Simulation summary

Q: What does LDA (VWN) give for ZnLi3Ru2Zr6 (space group I4mm, tetragonal) (remark: doubtful: it includes the strain energy of another functional's geometry)?
A: The excess enthalpy over a mechanical mixture of P4/mmm Zr3RuZn2 and P4/mmm Zr3RuLi2 is -18.22 meV/atom.

Q: What does DFT (LDA) give for Zr6Ru2LiZn3 (space group I4mm) (remark: doubtful: it includes the strain energy of another functional's geometry)?
A: The excess enthalpy over a mechanical mixture of P4/mmm Zr3RuZn2 and P4/mmm Zr3RuLi2 is -25.14 meV/atom.